Computed values

At the r2SCAN+rVV10 level, the (0001) face of Nd2GeBr2 in P-3m1 shows a surface energy of 0.11 J/m².